{"formula": "TbNiC2(111)", "sg": "Amm2", "case": "spin-unpolarized", "xc": "r²SCAN", "E_surf [J m⁻²]": 1.51}
{"formula": "TiP2O7(010)", "sg": "Fdd2", "xc": "r2SCAN+rVV10", "E_surf [J m⁻²]": 0.81}